Computed values

crystal & system & method & combined contribution of all carbon atoms to the net spin magnetisation [electrons] & combined contribution of all germanium atoms to the net spin magnetisation [electrons] & combined contribution of all silicon atoms to the net spin magnetisation [electrons] & combined contribution of all vanadium atoms to the net spin magnetisation [electrons] \\
\hline
4H-SiC & complex formed by a Ge-on-Si substitution and a vanadium-on-Si substitution, 4H polytype, Si(h) and Si(k) sites, q = 0, S = 1/2, symmetry ~Cs & r2SCAN on HSE06 geometries & -0.05 & 0.00 & 0.08 & 0.97 \\